First-principles data

DFT-HSE06 run on Hf5Ge3 (P63/mcm, #193), Ti at the Hf position (15-fold site), 1 in 20 finished: density of states within about 0.4 eV of the Fermi energy = 0.379 states/eV per atom
OFR2 run on Nb5BSi3 (P63/mcm) finished: density of states within about 0.4 eV of the Fermi energy = 0.459 states/eV per atom